Computed values

Compound & Case & Method & Remark & Result \\
\hline
substrate-free ZrO2 film 8 cation layers thick, cut parallel to the (110) plane of the cubic Fm-3m crystal & 36 Å² surface cell, 3 H2O added to each of the top and bottom faces & r2SCAN+rVV10 & not checked against measurements; the film left that phase as it relaxed, and what it became depends on the search & d_1,2 (cation layers numbered from the surface, mean of both surfaces) 1.726 Å; d_2,3 (cation layers numbered from the surface, mean of both surfaces) 1.933 Å; d_3,4 (cation layers numbered from the surface, mean of both surfaces) 1.818 Å; d_4,5 (cation layers numbered from the surface, mean of both surfaces) 1.871 Å \\
a free-standing (010) film of 6 cation layers cut from non-polar orthorhombic (Pbcn) HfO2 & indexed on a 4.9 × 5.7 × 5.2 Å cell, bare & r2SCAN+rVV10 & not checked against measurements & d_1,2 (cation layers numbered from the surface, mean of both surfaces) 2.795 Å; d_2,3 (cation layers numbered from the surface, mean of both surfaces) 2.841 Å; d_3,4 (cation layers numbered from the surface, mean of both surfaces) 2.845 Å \\
unsupported 8-cation-layer Hf0.5Zr0.5O2 (011) slab cleaved from the monoclinic P21/c phase & ordering: alternating Hf/Zr planes, surface substitution: O → NH, 3 per face per cell, cell area: 38 Å² & r2SCAN+rVV10 & not checked against measurements; sensitive to the arrangement of H & interplanar spacing of cation planes 1 and 2, indexed from the surface with the higher vacuum energy level 1.363 Å; interplanar spacing of cation planes 2 and 3, indexed from the surface with the higher vacuum energy level 2.176 Å; interplanar spacing of cation planes 3 and 4, indexed from the surface with the higher vacuum energy level 1.531 Å; interplanar spacing of cation planes 4 and 5, indexed from the surface with the higher vacuum energy level 2.151 Å; interplanar spacing of cation planes 5 and 6, indexed from the surface with the higher vacuum energy level 1.533 Å; interplanar spacing of cation planes 6 and 7, indexed from the surface with the higher vacuum energy level 2.172 Å \\